Simulation summary

am-InGaZnO$_{4}$, O atom (bonded to 1 In, 1 Ga and 1 Zn; 3.03 Å from the defect) at interstitial H (charge -1; as H on metal; nearest metals Zn at 1.7 Å, Ga at 1.7 Å, Ga at 3.1 Å, In at 3.4 Å and In at 3.4 Å)
functional: HSE06 on r²SCAN geometries
remark: such values missed their lab check; a learned potential made the glass; usually not the lowest form at this charge; includes a lasting rearrangement of the glass
¹⁷O NMR quadrupolar coupling parameter C_Q: 5.93 MHz